Simulation summary

crystal	symmetry	method	volume [Å³ per atom]
C<sub>7</sub>H<sub>7</sub>N<sub>3</sub>	Pca2<sub>1</sub>	r²SCAN+rVV10	9
Ba<sub>5</sub>IrIn	C2/c	DFT (r2SCAN)	48
LuPt<sub>2</sub>Be	Cmcm	DFT (r2SCAN)	16
La<sub>3</sub>Os	Pnma	DFT (r2SCAN)	31
SrCa<sub>3</sub>Cu<sub>2</sub>O<sub>6</sub>	Cm	r²SCAN+U	13
Sc<sub>4</sub>Ni<sub>2</sub>CuGa	R-3m	DFT (r2SCAN)	17
Nb12P7	P-6	DFT (r2SCAN)	16
C<sub>20</sub>H<sub>18</sub>I<sub>2</sub>N<sub>2</sub>O<sub>6</sub>Pd	P-1	r²SCAN+rVV10	12